Calculated properties

crystal, case, functional, remark, relative energy vs. surface H [eV]
subsurface interstitial H under the Ni-terminated δ-Ni2Si(100) surface, "axes b < a < c, the most weakly bound atom of an adsorbed layer of 9.6 H atoms/nm² (5 per cell), with the others left on the surface, most stable site up to 2.15 Å deep", r2SCAN+rVV10 on rescaled rev-vdW-DF2 geometries, "the same calculation in rev-vdW-DF2 missed its lab check on pure metals; reference state: metastable, as a structure with two adatoms bonded lies lower", 0.91
interstitial hydrogen just below the scandium-terminated (010) surface of ScSi, "axes c < a < b, the most weakly bound atom of an adsorbed layer of 10.3 H atoms/nm² (6 per cell), with the others left on the surface, most stable site up to 2.15 Å deep", rev-vdW-DF2, this method missed its lab check on pure metals, 0.57
atomic hydrogen incorporated interstitially just below the (100)-oriented Rh surface, "15.5 H/nm² adlayer (9 per cell), weakest-bound atom placed in its most stable position at most 2.15 Å beneath the surface, all others adsorbed", r2SCAN+rVV10 on rescaled rev-vdW-DF2 geometries, the same calculation in rev-vdW-DF2 missed its lab check on pure metals, 0.68
subsurface interstitial H under the ferromagnetic Ni(100) surface, "1.8 H atoms/nm², lowest-energy site 2.15–4.3 Å below the surface", r2SCAN+rVV10 on rescaled rev-vdW-DF2 geometries, the same calculation in rev-vdW-DF2 missed its lab check on pure metals, 0.72
interstitial H in the subsurface region of the Al-terminated γ-TiAl (110) surface, "indices of the four-atom cell, the most weakly bound atom of an adsorbed layer of 10.2 H atoms/nm² (7 per cell), with the others left on the surface, most stable site up to 2.15 Å deep", r2SCAN+rVV10 on rescaled rev-vdW-DF2 geometries, the same calculation in rev-vdW-DF2 missed its lab check on pure metals; the slab may have a lower magnetic state, 0.24
atomic hydrogen incorporated interstitially just below the (111)-oriented Pt surface, "10.6 H/nm² adlayer (5 per cell), weakest-bound atom placed in its most stable position at most 2.15 Å beneath the surface, all others adsorbed", BEEF-vdW on rescaled rev-vdW-DF2 geometries, the same calculation in rev-vdW-DF2 missed its lab check on pure metals, 0.70